DFT results

## MoSe2, sheet
PW91 results
calculated band gap: 1.4 eV

## beta-Ga2O3 (C2/m)
HSE06@PBE results
calculated band gap: 4.0 eV
experiment: band gap 4.8 eV (β, 298 K)

## Pb4TeSe3 (Pm-3m)
LDA results
calculated band gap: 0.2 eV

## Ge1 Sn3 (P3m1, #156), (112̄0) slab, 9.1 Å film, hydrogen-capped
PBE+D3(BJ) results
calculated band gap: 0.8 eV